Calculated properties

compound, space group, functional, ω_p [eV], root mean square (RMS) electron velocity on the Fermi surface [×10⁵ m/s], product of resistivity and mean free path [×10⁻¹⁶ Ω m²], "ω_p,min [eV]", maximum plasma energy ħω_p [eV], ρ_0λ along the best axis [×10⁻¹⁶ Ω m²]
SrAu6Ge2, P4/mmm, r2SCAN, 5.27, 8.49, 15.7, 4.85, 5.47, 14.7
Fr2Cr3Se6, C2/m, r2SCAN+rVV10, 1.45, 2.63, 63.7, 0.64, 1.73, 45.9
AgAsSe2, P4mm, r2SCAN, 0.77, 4.24, 411, 0.26, 0.92, 289
Ca2MgPt3, R-3m, r2SCAN, 4.31, 6.33, 17.5, 4.02, 4.84, 14.5
ScAuAs2, "P4/nmm, #129", r2SCAN, 4.96, 7.44, 17.5, 2.61, 5.79, 13.7
Mg7Al3, "C2/m, #12", r2SCAN, 6.83, 10.0, 11.2, 6.29, 7.38, 9.58
ZrTi2Ni2, "P4/mbm, #127", r2SCAN, 2.72, 2.15, 16.7, 2.11, 3.64, 9.97
Y2NiPt4Ga3, P-4m2, r2SCAN, 3.85, 4.60, 16.1, 3.08, 4.18, 13.8
FeNb4S8, "C2/m, #12", r2SCAN+rVV10, 1.42, 1.93, 51.5, 0.82, 1.77, 35.6
Mg2Ag6In, "P42/mnm, #136", r2SCAN, 6.69, 10.4, 12.1, 6.60, 6.85, 11.3
CaZrBi, "P4/nmm, #129", r2SCAN+rVV10, 2.59, 5.17, 38.1, 0.46, 3.16, 25.6
Ca3Ir2Zn3, "Cmcm, #63", r2SCAN, 2.99, 4.59, 27.7, 2.49, 3.44, 24.4
Ca2PtZn, "P4/mmm, #123", r2SCAN, 5.64, 7.50, 12.3, 5.34, 6.20, 10.1
Ag6AuZn5, "Immm, #71", r2SCAN, 7.89, 12.3, 10.1, 7.46, 8.60, 8.81
NaTlMn2I8, "P-3, #147", r2SCAN+U+rVV10, 1.26, 2.39, 87.1, 0.45, 1.51, 64.1
Ba2SrAu3, "P-3m1, #164", r2SCAN, 3.94, 4.99, 16.7, 3.81, 4.01, 16.0